{"formula": "an O dangling bond (backed by one Si) with F in place of the O near the interface of amorphous SiO2 on monolayer MoS2", "case": "0.5 Å into the amorphous SiO2 from interface 1", "xc": "HISS", "remark": "one site in one model; not checked against measurements", "passivation reaction energy (negative if exothermic) exchanging atoms with F2 molecules and O2 molecules (Fermi level at mid-gap of monolayer MoS2) [eV]": -3.56}